Calculated properties

diffusion of nitrogen atoms through the body-centred cubic tantalum lattice by DFT (PBEsol) (remark: the same calculation in r2SCAN missed its lab check) -> diffusion barrier of interstitial N 1.55 eV
N diffusion along the Σ13 (320)[001] symmetric tilt grain boundary in fcc Cu by RPBE (remark: the same calculation in r2SCAN missed its lab check) -> Em(N_i) along [001] 0.53 eV, Em(N_i) along [2-30] 1.13 eV